DFT results

A (311)-oriented surface of L12 MnPt$_{3}$ (3.5-Å-thick slab) was studied in DFT-LDA, where its density of states within about 0.2 eV of the Fermi level equals 1.113 states/eV per atom, its spin polarisation near the Fermi level equals 18.46 % and its largest spin moment on one atom equals 4.093 μB.
Within r2SCAN meta-GGA, a (0001) film of Au$_{2}$Ag$_{3}$ (approx. thickness: 12 Å, orientation: {111} (parent cubic basis)) is found to have a work function of 4.63 eV.
Within r2SCAN+SOC, a (100)-oriented surface of tetragonal HfPtPdCu (I-4m2) (9.9-Å-thick slab) is found to have a density of states within about 0.2 eV of the Fermi level of 0.646 states/eV per atom.
The (100) surface of ScZr2In3 (Cmmm) (6.6 Å film) was studied in HSE12+SOC, where its theoretical band gap equals 0.00 eV.
Within r2SCAN meta-GGA, Sc substituting for Ca in CaPd4P2 (P42/mnm) (1 in 4) is found to have a lattice constant a of 7.725 Å, a lattice constant c of 3.728 Å, a mean distance from the doped site to its 20 nearest neighbours of 3.250 Å and a change in volume per atom of -1.003 %.
A Sn$_{\mathrm{Ti}}$ center (site 1 of 4) in tetragonal Ti$_{8}$CN$_{4}$ (P-4m2) (1-in-16 replacement) was studied in r2SCAN+rVV10, where its density of states within about 0.4 eV of the Fermi level equals 0.530 states/eV per atom.
Within r2SCAN meta-GGA, a Ga$_{\mathrm{Ti}}^{0}$ center in orthorhombic TiPt$_{2}$Ga (Pmmn) (supercell size: 32 atoms) is found to have a mean outward shift of the defect site's first shell of neighbours of 0.000 Å and a largest shift of a host atom of 0.038 Å.
Within HSE06 hybrid DFT, a V$_{\mathrm{La}}^{0}$ center (14-fold site) in orthorhombic La$_{3}$Pd (Cmcm) (supercell size: 24 atoms) is found to have a density of states within about 0.4 eV of the Fermi level of 1.066 states/eV per atom.
Within r2SCAN+D3(BJ), a Zr$_{\mathrm{V}}^{0}$ center in tetragonal ZrVRh$_{6}$ (P4/mmm) (supercell size: 32 atoms) is found to have a density of states within about 0.4 eV of the Fermi level of 0.724 states/eV per atom.
Within PET-OMat-S (machine-learned potential), cubic TiMnIrGe (F-43m) is found to have a volume of 13.5 Å³ per atom.
Within r2SCAN meta-GGA, a (010)-oriented surface of monoclinic Ba$_{2}$CN$_{2}$I$_{2}$ (C2/m) (4.7-Å-thick slab) is found to have an ionization energy of 5.29 eV.
Within DFT (PBEsol), rhombohedral MnFeNi$_{2}$ (R3m) (remark: doubtful) is found to have an elastic constant C12 of 142.5 GPa, an elastic constant C13 of 79.86 GPa, an elastic constant C33 of 452.1 GPa, an elastic constant C44 of 103.2 GPa, a largest spin moment on one atom of 1.071 μB and a Poisson's ratio (Hill average) of 0.258.
orthorhombic La$_{3}$SnSb$_{2}$ (Immm) was studied in DFT (PBEsol), where its density of states within about 0.4 eV of the Fermi level equals 0.591 states/eV per atom.
RaO (Fm-3m) was studied in N12-SX, where its theoretical band gap equals 3.19 eV.
Within PBEsol+SOC, the (11-20) surface of GdGa2 (P6/mmm) (4.2 Å film) is found to have a work function of 3.99 eV.
A (110)-oriented surface of tetragonal Ti$_{2}$Nb$_{2}$CN$_{3}$ (P4/mmm) (4.3-Å-thick slab) was studied in SOGGA (remark: doubtful: it includes the strain energy of another functional's geometry), where its surface energy equals 1.68 J/m².
Within HISS+SOC, a (11-20)-oriented surface of rhombohedral barium hexafluorotitanate (R-3m) (7.4-Å-thick slab) is found to have a theoretical smallest direct gap of 8.158 eV.
Ca substituting for Pb (site 2 of 2) in Pb3O4 (Pbam) (1 in 12) was studied in PET-OMat-S (machine-learned potential), where its substitution energy equals -3.36 eV.
Within r2SCAN meta-GGA, orthorhombic Al$_{3}$PAsSb (C222$_{1}$) is found to have a lattice constant a of 5.784 Å, a lattice constant b of 17.24 Å and a lattice constant c of 5.771 Å.
A V$_{\mathrm{As}}^{0}$ center (site 1 of 2) in monoclinic ordered GaAs$_{0.25}$Sb$_{0.75}$ (Cm) (32-atom cell, μ$_{i}$ = μ$_{i}$(pure element)) was studied in PET-MAD-S 1.6+D3(BJ) (machine-learned potential), where its formation energy equals 3.54 eV.
The (001) surface of Ni3Sn (Pmmn) (9.0 Å film) was studied in r2SCAN meta-GGA, where its mean distance to the nearest neighbour equals 2.496 Å, its distance between the film's outermost nuclei equals 7.539 Å and its shortest distance between two atoms equals 2.399 Å.
BaPtGaPbGe (Aem2) was studied in r2SCAN meta-GGA, where its formation energy equals -0.65 eV per atom.
Within OFR2, monoclinic NbMoCr$_{3}$C$_{2}$ (Cm) is found to have a volume of 10.6 Å³ per atom.
Within DFT (PBEsol), an In$_{\mathrm{Ga}}$ center in cubic RhCoZnGa (F-43m) (1-in-8 replacement) is found to have a substitution energy of 1.04 eV.
Within HSE06 hybrid DFT, NdAl3B4O12 (R32) is found to have a largest spin moment on one atom of 2.901 μB.
Within r2SCAN meta-GGA, a (110)-oriented surface of tetragonal magnesium acetylide (P4$_{2}$/mnm) (8.3-Å-thick slab) is found to have an ionization energy of 6.53 eV.
A V$_{\mathrm{Po}}^{0}$ center in cubic Ba$_{2}$CuPoO$_{6}$ (Fm-3m) (40-atom cell, μ$_{i}$ = μ$_{i}$(pure element)) was studied in PET-MAD-S 1.6 (machine-learned potential), where its formation energy equals 7.22 eV.
orthorhombic SrCu$_{2}$O$_{3}$ (Cmmm) was studied in SCAN+rVV10, where its density of states within about 0.4 eV of the Fermi level equals 0.304 states/eV per atom.
A Si$_{\mathrm{B}}$ center in rhombohedral Be$_{2}$H$_{4}$BNO$_{3}$F$_{2}$ (R3) (1-in-4 replacement) was studied in rVV10, where its net spin moment of the cell equals 1 μB and its largest spin moment on one atom equals 0.131 μB.
Within HSE06 hybrid DFT, a (100)-oriented surface of orthorhombic RhNi$_{3}$ (Pmmn) (8.2-Å-thick slab) (remark: doubtful: it includes the strain energy of another functional's geometry) is found to have a surface energy of 1.26 J/m².
Within HSE06 hybrid DFT, CaZnSe2 (Cmmm) is found to have a theoretical band gap of 2.74 eV.
A Hf$_{\mathrm{Cu}}$ center in anti-ReO3 copper nitride (1-in-24 replacement) was studied in DFT (PBEsol) (remark: doubtful), where its substitution energy equals -0.45 eV.